Calculated properties

MgBe2F6 (P-31m) by PET-MAD-S 1.6+D3(BJ) (machine-learned potential) → elastic constant C$_{44}$ 77.53 GPa, Poisson's ratio (Voigt–Reuss–Hill average) 0.268, longitudinal sound velocity v$_l$ (polycrystalline) 8.161 km/s, v$_t$ (polycrystal) 4.597 km/s, Debye temperature from elastic constants 751.1 K
Ba$_4$PBiO (I4mm, tetragonal), +2.25% shear deformation between [100] and [001] by vdW-DF-cx → computed direct band gap 0.756 eV
AuAt (F$\bar{4}$3m, cubic) by DFT-HSE06 → Hill shear modulus 7.33 GPa, Hill Young's modulus E$_H$ 20.57 GPa, elastic constant C$_{11}$ 40.56 GPa, elastic constant C$_{12}$ 32.93 GPa, elastic constant C$_{44}$ 11.33 GPa, Poisson's ratio (Voigt–Reuss–Hill average) 0.403
Cr$_5$S$_4$ (I4/m, tetragonal), fixed V$_5$S$_4$ cell by DFT-PBEsol → electronic DOS in a window of about ±0.2 eV centered on the Fermi energy 1.102 states/eV per atom, spin polarization P close to the Fermi level 23.87 %, maximum local spin moment 0.493 μB
LiHfPdAl (F$\bar{4}$3m, cubic) by DFT-PBEsol (remark: without LO-TO splitting) → highest optical phonon frequency at Γ 418 cm⁻¹
SiTe (Cmc21), -2% biaxial strain in the (010) plane by PET-OMAD-S+D3(BJ) (machine-learned potential) (remark: doubtful: it relaxed to a cell whose proportions differ from the given one's by over 8%; without LO-TO splitting) → highest optical phonon frequency at Γ 533 cm⁻¹
Cs$_5$AuS$_2$Se (P4/mmm, tetragonal) by DD-r2SCANH → computed E$_{gap}$ 3.63 eV
Ba2LuO3Br (P4/nmm) by DD-r2SCANH → computed E$_{gap}$ 5.98 eV
K$_2$SF$_6$ (Fm$\bar{3}$m, cubic) by DFT-PBEsol → frequency of the lowest Γ-point optical mode (negative values denote imaginary frequencies) 26.02 cm⁻¹, orientationally averaged electronic relative permittivity ε$_r$,∞ 2.305, direction-averaged n(0) 1.518, optical birefringence (extraordinary minus ordinary) 0.000
Ti4AsSiN2 (P-6m2) by PET-OMat-S (machine-learned potential) (remark: without LO-TO splitting) → highest optical phonon frequency at Γ 545 cm⁻¹
W$_2$OF$_8$ (C2/m, monoclinic) by r2SCAN+rVV10 (remark: doubtful: two programs disagree under rVV10) → unit-cell parameter a 5.881 Å
rhombohedral perovskite lanthanum aluminium oxide, biaxially strained by +2.4% in the (10$\bar{1}$0) plane by DFT-PBEsol (remark: without LO-TO splitting) → highest optical phonon frequency at Γ 717 cm⁻¹